Within r2SCAN+U+rVV10 shifted to the HSE06 gap, BaCa₂MnCl₈ (P2/m) is found to have a refractive index (589 nm, 41° from c) of 1.72, a refractive index at 589 nm for light polarized at 42° to a of 1.72 and a refractive index along the b axis at 589 nm of 1.74.

Within r2SCAN shifted to the HSE06 gap, Eu2HoTaO6 (P21/c) is found to have a refractive index at 589 nm normal to the bc plane of 2.64, an index of refraction for c-polarized light (589 nm) of 2.81 and a refractive index along the b axis at 589 nm of 2.87.